When L10 PdPt (P4/mmm) is calculated with PET-MAD-S 1.6 (machine-learned potential), the total-energy difference E − E(ordered R3̄m) is 20.37 meV/atom. When L10 FeNi (P4/mmm) is calculated with DFT-LDA (remark: doubtful: it includes the strain energy of another functional's geometry), the total-energy difference E − E(ordered R3̄m) is -54.25 meV/atom. When B2 CoFe (Pm-3m) is calculated with r2SCAN+rVV10 (remark: doubtful: it includes the strain energy of another functional's geometry), the total-energy difference E − E(ordered R3̄m) is -244.7 meV/atom. We ran DFT-LDA on orthorhombic BaO₂Sr (Imma) (C2/m site ordering) and found that its total-energy difference E − E(ordered R3̄m) is 17.82 meV/atom.